Calculated properties

r²SCAN, from the optical spectrum run on YTaB4 (space group P6/mmm, No. 191) finished: Drude plasma energy ħω_p = 4.63 eV
r²SCAN+rVV10, from the optical spectrum run on TaO2 (space group I41/amd) finished: Drude plasma energy ħω_p = 5.39 eV